DFT results

- a-InGaZnO4 (low density, 4.75 g/cc), In atom (with a share of the trapped electrons; neighbours O at 2.17 and 2.26 Å; nearest metal Zn at 3.33 Å; 3.12 Å from the defect) at interstitial H (charge -1; as a hydroxyl; nearest metals Ga at 2.5 Å, Zn at 2.7 Å, In at 2.8 Å, In at 3.1 Å and In at 3.1 Å): r²SCAN (remark: a learned potential made the glass; metals trap two of the electrons, and in HSE06 such forms are almost never as stable as charge +1; includes a lasting rearrangement of the glass) change in s-orbital occupation in the atomic sphere relative to the same atom in the defect-free structure 0.37